Formula & Space group & Method & Elastic constant C$_{33}$ [GPa] & Elastic constant C$_{44}$ [GPa] & Poisson's ratio ν$_H$ in the Hill approximation \\
\hline
Hf2SSe3 & P3m1 & PBE+D3(BJ) & 45.55 & 13.40 & 0.209 \\